Within HSEsol, Pt3Bi2S2 (space group #199) is found to have a mass density of 12.07 g/cm^3 and a formation energy with respect to competing phases of 79 meV atom⁻¹.
MnV2O5 (space group #63) was studied in r²SCAN+U, where its mass density equals 3.73 g/cm^3 and its formation energy with respect to competing phases equals 15 meV atom⁻¹.
Within anisotropic Eliashberg theory in r²SCAN, V2BC (space group #63) is found to have a Tc (anisotropic Eliashberg, r2SCAN) of 9.3 K.
A (10-14)-oriented surface of Sc4ZnAl3 (space group #166) was studied in DFT (r2SCAN), where its surface formation energy equals 1.64 J/m^2.
Within DFT (r2SCAN), CuAlSeS (space group I212121) is found to have a κ_lat along the a axis at 300 K from the phonon Boltzmann equation in r2SCAN of 5.20 W/m-K, a lattice contribution to the thermal conductivity along b at 300 K (Boltzmann transport, r2SCAN meta-GGA) of 4.97 W/m-K, a phonon thermal conductivity along the c axis at 300 K from r2SCAN Boltzmann transport calculations of 5.17 W/m-K, a Λ at κ_cum/κL = 0.5 (r2SCAN phonon BTE, 300 K) of 143.9 nm, a mean κ_lat at 300 K with no phonon–isotope scattering (r2SCAN phonon BTE) of 5.15 W/m-K and a r2SCAN BTE 4ph share of heat-carrying phonon scattering at T = 300 K of 13.3 %.
Within hybrid DFT (HSE06), Cd4BeTe5 (space group #82) is found to have a formation enthalpy of -0.56 eV/atom.
Within hybrid DFT (HSE06), MgCd3Se4 (space group #121) is found to have a maximum directional lattice thermal conductivity κ_lat at T = 300 K (BTE with HSE06 force constants) of 6.11 W/m-K.
Within r²SCAN+rVV10, RhBi2 (space group P21/c) is found to have a formation enthalpy of -0.23 eV/atom.